PaGeSe (space group I4/mmm) by r2SCAN meta-GGA -> shortest Ge–Ge distance 2.82 Å, nearest-neighbour Pa–Se distance 2.96 Å
C8H15F6N2P (space group P2_1/m) by r2SCAN+rVV10 -> nearest-neighbour C–H distance 1.07 Å, nearest-neighbour C–N distance 1.33 Å, nearest-neighbour P–F distance 1.62 Å
ordered PtGa0.75Al0.25 (space group R3) by r2SCAN meta-GGA -> nearest-neighbour Pt–Ga distance 2.59 Å, nearest-neighbour Pt–Al distance 2.61 Å
ordered Sr0.5Ca0.5F2 (space group P4/mmm) by r2SCAN meta-GGA -> nearest-neighbour Ca–F distance 2.39 Å, nearest-neighbour Sr–F distance 2.48 Å
MgVSiO5 (space group Cc) by r2SCAN+U -> nearest-neighbour Si–O distance 1.62 Å, nearest-neighbour V–O distance 1.69 Å, nearest-neighbour Mg–O distance 2.07 Å
C14H10ClNO3S (space group P-1) by r2SCAN+rVV10 -> nearest-neighbour C–H distance 1.08 Å, nearest-neighbour C–O distance 1.22 Å, shortest C–C distance 1.38 Å, nearest-neighbour C–N distance 1.38 Å, nearest-neighbour O–S distance 1.44 Å, nearest-neighbour C–Cl distance 1.74 Å
YRhIrGa2 (space group I-4m2) by r2SCAN meta-GGA -> nearest-neighbour Ir–Ga distance 2.45 Å, nearest-neighbour Rh–Ga distance 2.45 Å, nearest-neighbour Y–Ga distance 3.24 Å
Li3NpPu2Se6 (space group C2/m) by r2SCAN meta-GGA -> nearest-neighbour Li–Se distance 2.87 Å, nearest-neighbour Pu–Se distance 2.92 Å, nearest-neighbour Np–Se distance 2.93 Å